First-principles data

According to SevenNet-l3i5 (machine-learned potential), NaY2AgSe4 (space group P2/m) (-2% uniaxial strain along [010]) (remark: without LO-TO splitting) has a highest zone-center phonon of 213 cm⁻¹. According to DFT (LDA), Cu2InAlSe4 (space group I-4) (+1.5% biaxial strain in the (001) plane) (remark: without LO-TO splitting) has a highest zone-center phonon of 342 cm⁻¹. At the DFT-PBEsol level, Fe2Co3Ge (space group P-3m1) ([0001] axis strained by -3%, remaining dimensions unchanged) (remark: without LO-TO splitting) shows a highest zone-center phonon of 306 cm⁻¹. At the PET-OMat-S (machine-learned potential) level, CsCuTe (space group P-6m2) (remark: without LO-TO splitting) shows a highest zone-center phonon of 147 cm⁻¹.